Formula, Case, Functional, Remark, "Molecular E_ads, negative for exothermic adsorption [eV]"
amorphous SiO2 film surface with an areal OH density of 4.1/nm², "HfCl4 adsorbed on a full inhibitor layer of trimethoxy(phenyl)silane (bound by SiPh(OMe)3 + H* → SiC8H11O2* + CH4O; 2.1 per nm²), less one molecule per cell,, 1.45 nm² cell", rev-vdW-DF2//r2SCAN+rVV10, not checked against measurements; one patch of a glass that a learned potential made; the reference layer relaxed to a lower form; the slab has a lower form, -1.14